Simulation summary

| formula | symmetry | case | method | remark | result |
|---|---|---|---|---|---|
| clean AlAs(001)(2×4)-β2 | - | reaction 2 As (top layer) → As2(g) + a dimer vacancy (desorption of a group V dimer) at the two atoms of one dimer (bare As and bare As), outermost-layer dimer, 2.57 nm² slab cell | r2SCAN+rVV10 | not checked against measurements; for the first to leave a perfect terrace | net reaction energy to the desorbed, separated products 4.27 eV |
| clean Si(100)-p(2×2) surface with asymmetric dimers | - | C atom (bonded to 3 C and N) of intact adsorbed tBuNH2, adsorption density 0.85 nm⁻² | r2SCAN on r2SCAN+rVV10 geometries | - | net Bader charge of the carbon atom in the ground state 0.29 e; q_Bader(C) with the core hole (hole charge included) -0.75 e; Bader electron gain ΔN of the adsorbate in response to core ionization (overestimates the transferred charge) 0.20 |
| hexagonal BN | - | Mo in an interstitial position (Mo_i) | r2SCAN+rVV10 with HSE06 band edges | a lower state may be missing; less sure for a partly filled d or f shell; the host's gap may be too narrow | (1+/0) charge transition level above the VBM 2.71 eV; (1+/0) charge transition level below the CBM 2.80 eV |
| ionizing collision of an electron with a free ZrFCl molecule producing ZrCl + F⁺ + 2e | - | - | CCSD(T)//ωB97X-D3(BJ) | not checked against measurements; a ground state's spin is unsure | 0 K thermochemical threshold energy 24.28 eV |
| bare Mo(110) | - | reaction Ti(NMe2)4 → Ti(NMe2)3* + NMe2* (Ti(NMe2)4 = tetrakis(dimethylamido)titanium), 1.12 nm² cell | RPBE//r2SCAN+rVV10 | r2SCAN+rVV10 missed its lab check on barriers | activation barrier from the adsorbed state 0.46 eV; energy of the transition state with respect to the separated reactants 0.50 eV |
| gas-phase reaction TaCl → Ta + Cl | - | - | a collision-limit estimate on ωB97M(2)//PBE0-D3(BJ) | not checked against measurements; spin-orbit coupling is treated only roughly; a ground state's spin is unsure; the program warned about an electronic state | log10 of the upper-bound first-order rate constant (s⁻¹) in the high-pressure limit at 200 °C -30.1; log10 of the upper-bound first-order rate constant (s⁻¹) in the high-pressure limit at 300 °C -22.3; log10 of the upper-bound first-order rate constant (s⁻¹) in the high-pressure limit at 400 °C -16.8 |
| MoP | P-6m2 | free-standing 3.02 nm thick (0001) film, 19 atomic layers, both faces Mo-terminated, 300 K, current along [11-20], by projection on atomic spheres | r2SCAN | - | fraction of the ballistic conductance carried by layer 1 from the top (Mo) 10.9 %; fraction of the ballistic conductance carried by layer 2 from the top (P) 0.4 %; fraction of the ballistic conductance carried by layer 3 from the top (Mo) 11.9 %; fraction of the ballistic conductance carried by layer 4 from the top (P) 0.6 %; fraction of the ballistic conductance carried by layer 5 from the top (Mo) 8.8 %; fraction of the ballistic conductance carried by layer 6 from the top (P) 0.6 % |
| gas-phase dissociative ionization e⁻ + MeSH → SMe + H⁺ + 2 e⁻ | - | parent molecule: methanethiol | CCSD(T)//ωB97X-D3(BJ) | not checked against measurements | 0 K thermochemical threshold energy 17.26 eV |
| silyl-transfer reaction MoO2Br2 + SiH2Cl2 → MoO2(SiHCl2)Br + HBr in the gas phase | - | - | ωB97X-D3(BJ) | - | length of the new hydrogen–bromine bond in the second reaction product 1.42 Å; H-Br Mayer BO (bond formed, product 2) 0.99 |
| Si–N bond scission by aqueous HF/HCl in the SiN_x model cluster Si(NHSiH3)2F-NHSiH3 | - | 3 more waters included explicitly, 1 mol dm⁻³ etchant with its components already associated, proceeds associatively | ωB97M-V/C-PCM//B3LYP-D4 | this method missed its lab check | Gibbs energy ΔG at 25 °C of the third intermediate (an adduct) referenced to infinitely separated reactants -54.7 kJ mol⁻¹; free energy ΔG of the fourth reaction intermediate referenced to infinitely separated reactants (adduct, 25 °C) -32.8 kJ mol⁻¹; relative Gibbs free energy of TS5 (2 H transfers, 25 °C, separated reactants = 0) -16.7 kJ mol⁻¹; Gibbs free energy at 25 °C of adduct intermediate Int5 referenced to the infinitely separated reactants -83.9 kJ mol⁻¹; TS6 Gibbs energy vs. free reactants (Si-N bond rupture, 25 °C) -41.2 kJ mol⁻¹; product-complex free energy at 25 °C, referenced to the free reactants -82.3 kJ mol⁻¹ |
| amorphous indium-zinc oxide (1:1 In:Zn) | - | Zn atom (bonded to 5 O; to 4 O without the defect; 3.12 Å from the defect) at an O vacancy holding one H (charge -1; as H on metal; the missing O was bonded to 3 In and 1 Zn; nearest metals In at 1.7 Å, In at 2.3 Å, In at 2.5 Å, In at 2.5 Å and Zn at 3.5 Å) | HSE06 on r2SCAN geometries | such values missed their lab check; a learned potential made the glass; it may ionize in a larger cell; metals trap two of the electrons, and in HSE06 such forms are almost never as stable as charge +1 | ⁶⁷Zn quadrupole coupling constant (C_Q) -19.0 MHz |
| La3Sn7 | Cmmm | r2SCAN structure, axes a < c < b | r2SCAN + Boltzmann transport with a constant relaxation time | this method missed its lab check on Hall coefficients for a constant mean free path | ordinary Hall coefficient for B ∥ a and ωcτ ≪ 1 at 295 K (RH < 0 for electrons) 1.81 ×10⁻¹⁰ m³/C; weak-field ordinary Hall coefficient at 295 K with the magnetic field along the b axis -5.03 ×10⁻¹⁰ m³/C; normal Hall coefficient at 295 K in a weak magnetic field parallel to c (negative for n-type conduction) 11.2 ×10⁻¹⁰ m³/C; ordinary ⟨RH⟩ (295 K, B → 0, orientation average) 2.66 ×10⁻¹⁰ m³/C |
| amorphous indium-gallium oxide (3:1 In:Ga) | - | Ga atom (bonded to 5 O; 2.27 Å from the defect) at interstitial H (charge -1; as H on metal; nearest metals In at 1.7 Å, Ga at 2.3 Å, In at 3.0 Å, Ga at 3.2 Å and Ga at 3.2 Å) | r2SCAN | not checked against measurements; a learned potential made the glass; the structure isn't a minimum in HSE06; usually not the lowest form at this charge; includes a lasting rearrangement of the glass; without the cell's charged background, about 0.2 eV higher per unit of positive charge; with the core hole its sign may differ | initial-state Ga 1s core-level binding energy shift relative to the Ga average in the defect-free film 0.38 eV; initial-state Ga 1s core-level binding energy shift relative to the same atom in the defect-free structure 0.46 eV |
| TiN(100) (clean surface) | - | reaction Mo(MeCp)(CO)2(NO) → O* + C8H7MoNO2* (Mo(MeCp)(CO)2(NO) = dicarbonyl(methylcyclopentadienyl)(nitrosyl)molybdenum) at a full inhibitor layer of bis(dimethylamino)dimethylsilane (bound by SiMe2(NMe2)2 → SiC4H12N* + C2H6N*; 1.1 per nm²), less one molecule per cell,, slab cell with a surface area of 1.78 nm² | optB88-vdW//r2SCAN+rVV10 | not checked against measurements; an unconfirmed saddle; its electronic state is in doubt | energy of the transition state with respect to the separated reactants -2.30 eV; activation barrier from the adsorbed state 0.47 eV; change in transition-state energy due to the inhibitor (inhibited − uninhibited, most favorable site on each) -0.19 eV |
| amorphous gallium-zinc oxide (5:1 Ga:Zn) | - | O atom (bonded to 3 Ga and 1 Zn; to 2 Ga and 2 Zn without the defect; 2.46 Å from the defect) at interstitial H (charge -1; as H on metal; nearest metals Ga at 1.6 Å, Ga at 2.4 Å, Ga at 2.9 Å, Ga at 3.0 Å and Zn at 3.1 Å) | r2SCAN | such values missed their lab check; a learned potential made the glass; usually not the lowest form at this charge | ¹⁷O NMR quadrupolar coupling parameter C_Q -4.18 MHz; EFG asymmetry parameter η 0.51 |
| α-Al2O3 | R-3c, #167 | Ir incorporated on the Al sublattice (Ir_Al), spin magnetic moments of 2 and 1 μB in charge states +2 and +1, respectively | HSE06 | such barriers missed their lab check, and real ones can be far lower | Marcus activation energy for hole capture by the defect in charge state +1 0.00 eV |